Q: What does PBEsol ΔSCF on r2SCAN+rVV10 geometries give for a surface Hf atom (bonded to 6 O, and to N of the adsorbate; 3.0 Å below the adsorbate-free surface's top heavy atom) beside the adsorbed product of the step O-H* + Hf(NMe2)4 → O-Hf(NMe2)3* + HNMe2 on a-HfO<sub>2</sub> with OH coverage of 6.7 nm⁻² (coverage 0.84 per nm²) (remark: its lab check passed, but had no case like this; one small patch, and a learned potential made the glass; the product may have lower forms; less sure for a transition metal in a compound)?
A: The Hf 4f7/2 CLS relative to the substrate component is 0.47 eV.